First-principles data

Crystal & Symmetry & Case & Method & Result \\
\hline
hexagonal WN (tungsten mononitride) & P6_3mc & neutral C interstitial (C_i), in the tungsten-rich limit, using a cell of 36 atoms & PET-MAD-S 1.6 (machine-learned potential) & defect formation enthalpy ΔHf 1.52 eV \\
(110) B2 AuMg surface & Pm-3m & 4.6 Å thick film & PBEsol & DOS near EF (about ±0.2 eV) 0.539 states/eV per atom \\